First-principles data

With DFT-r2SCAN, we obtain for Ti2Fe2CoRhAl2 (P-4m2, No. 115) a field gradient Vzz (Ti) of 0.61 ×10²¹ V/m², a field gradient's asymmetry (Ti) of 0.93, a quadrupole coupling size (Ti) of 3.63 MHz, a highest NQR line (Ti) of 0.705 MHz, a field gradient Vzz (Co) of -0.58 ×10²¹ V/m² and a field gradient's asymmetry (Co) of 0.00.
With r²SCAN shifted to the HSE06 gap, we obtain for Sc4N2S3 (C2/m, No. 12) a refractive index at long wavelengths of 2.56, an electronic permittivity of 6.53, a refractive index at 589 nm of 2.73, a birefringence at long wavelengths of 0.051, a birefringence at 589 nm of 0.071 and an onset of direct absorption at 1 per μm of 3.04 eV.